* Ruddlesden-Popper Ba3Zr2S7 [I4/mmm, No. 139], p-type carriers: r²SCAN + spin-orbit coupling (remark: The undoped crystal's own electrons and holes change the coefficient by 10 μV/K or more up to 10¹⁸ per cm³ at 600 K and up to 10¹⁹ at 900 K, and the second set's often at heavier doping and lower temperature too. Those values, of which some even have their sign reversed, hang on the gap, and on giving electrons and holes the same relaxation time. r2SCAN usually makes a gap too narrow. HSE06 gives these bands a gap of 1.24 eV) peak τ-scaled power factor σS²/τ at room temperature under the constraint abs(S) ≥ 100 μV K⁻¹ 9.1 ×10¹⁰ W/(m K² s)
* Bi2 O12 S3 [R-3, No. 148], n-type carriers: r²SCAN + spin-orbit coupling Seebeck coefficient at 900 K and a carrier concentration of 1e+18 cm⁻³ -726 μV K⁻¹, Seebeck coefficient at 900 K and a carrier concentration of 1e+19 cm⁻³ -528 μV K⁻¹, Seebeck coefficient at 900 K and a carrier concentration of 1e+20 cm⁻³ -329 μV K⁻¹, Seebeck coefficient at 900 K and a carrier concentration of 1e+21 cm⁻³ -124 μV K⁻¹
* Nb1 S1 [P-6m2, No. 187]: r²SCAN average phonon frequency of the Nb atoms 180 cm^-1, average phonon frequency of the S atoms 314 cm^-1
* Ca1 In2 S4 [Cccm, No. 66], p-type carriers: HSE06 + spin-orbit coupling Seebeck coefficient at 900 K and a carrier concentration of 1e+18 cm⁻³ 729 μV K⁻¹, Seebeck coefficient at 900 K and a carrier concentration of 1e+19 cm⁻³ 531 μV K⁻¹, Seebeck coefficient at 900 K and a carrier concentration of 1e+20 cm⁻³ 334 μV K⁻¹, Seebeck coefficient at 900 K and a carrier concentration of 1e+21 cm⁻³ 153 μV K⁻¹
* O6 Ta2 V1 [P4_2/mnm, No. 136]: r²SCAN+U average linear CTE at 200 K 3.1 ppm/°C, average linear CTE at room temperature 4.1 ppm/°C, average linear CTE at 400 K 4.7 ppm/°C, average linear CTE at 500 K 5.0 ppm/°C, average linear CTE at 700 K 5.4 ppm/°C, average linear CTE at 1000 K 5.6 ppm/°C
* thortveitite-type Cd2V2O7, p-type carriers: r²SCAN + spin-orbit coupling Seebeck coefficient at 600 K and a carrier concentration of 1e+18 cm⁻³ 761 μV K⁻¹, Seebeck coefficient at 600 K and a carrier concentration of 1e+19 cm⁻³ 563 μV K⁻¹, Seebeck coefficient at 600 K and a carrier concentration of 1e+20 cm⁻³ 367 μV K⁻¹, Seebeck coefficient at 600 K and a carrier concentration of 1e+21 cm⁻³ 186 μV K⁻¹
* Li2 O3 Si1 [Cmc2_1, No. 36]: r²SCAN (remark: without LO-TO splitting) ω_max(Γ) 1036 cm^-1
* stannite Cu2MgSnSe4, p-type carriers: r²SCAN + spin-orbit coupling (remark: The undoped crystal's own electrons and holes change the coefficient by 10 μV/K or more up to 10¹⁸ per cm³ at 300 K, up to 10¹⁹ at 600 K and up to 10²⁰ at 900 K, and the second set's often at heavier doping and lower temperature too. Those values, of which some even have their sign reversed, hang on the gap, and on giving electrons and holes the same relaxation time. r2SCAN usually makes a gap too narrow. HSE06 gives these bands a gap of 0.91 eV) Seebeck coefficient at 600 K and a carrier concentration of 1e+18 cm⁻³ -94 μV K⁻¹, Seebeck coefficient at 600 K and a carrier concentration of 1e+19 cm⁻³ 248 μV K⁻¹, Seebeck coefficient at 600 K and a carrier concentration of 1e+20 cm⁻³ 286 μV K⁻¹, Seebeck coefficient at 600 K and a carrier concentration of 1e+21 cm⁻³ 130 μV K⁻¹
* Co5 Ga4 Mn1 [P4/mmm, No. 123]: r²SCAN percent change in lattice parameter a per 1% change in volume 0.37, percent c-axis strain at 1% volumetric strain 0.26
* Ba1 Si2 Zn2 [I4/mmm, No. 139]: r²SCAN percent change in lattice parameter a per 1% change in volume 0.35, percent c-axis strain at 1% volumetric strain 0.31
* Fe1 Rb3 S3 [P2_1/c, No. 14]: r²SCAN+rVV10 rms displacement of Rb along the a axis at 298 K 0.170 angstrom, Rb rms displacement from equilibrium along b, ⟨u_b²⟩^(1/2), at 298 K 0.188 angstrom, u_rms,∥c(Rb, 298 K) 0.172 angstrom, rms displacement of Fe along the a axis at 298 K 0.125 angstrom, Fe rms displacement from equilibrium along b, ⟨u_b²⟩^(1/2), at 298 K 0.125 angstrom, u_rms,∥c(Fe, 298 K) 0.127 angstrom
* As1 Ba1 K1 O4 [Pnma, No. 62]: r²SCAN average volume per atom 16.9 Å^3/atom
* B1 Cu1 S1 Se1 [I2_12_12_1, No. 24]: r²SCAN (remark: signs depend on the cell's orientation) piezoelectric polarisation per unit strain, e14 0.03 C/m2, piezoelectric polarisation per unit strain, e25 0.01 C/m2, piezoelectric polarisation per unit strain, e36 0.19 C/m2
* As1 N1 Sr1 Zn2 [Cmcm, No. 63]: r²SCAN ε_∞ 14.5, ε_ion 37.8, index of refraction (n) 3.80, linear birefringence 0.845, R (below E_g) 0.341, high-frequency polarizability α_∞ 17.1 Å³ per formula unit
* Ag1 Ba2 O4 Sc1 [P4/mmm, No. 123], n-type carriers: r²SCAN + spin-orbit coupling Seebeck coefficient at 600 K and a carrier concentration of 1e+18 cm⁻³ -708 μV K⁻¹, Seebeck coefficient at 600 K and a carrier concentration of 1e+19 cm⁻³ -510 μV K⁻¹, Seebeck coefficient at 600 K and a carrier concentration of 1e+20 cm⁻³ -313 μV K⁻¹, Seebeck coefficient at 600 K and a carrier concentration of 1e+21 cm⁻³ -126 μV K⁻¹
* RuO4 [C2/c]: r²SCAN+rVV10 E_f -0.69 eV atom⁻¹ [experiment: formation enthalpy = -240 kJ/mol (monoclinic, 298 K)]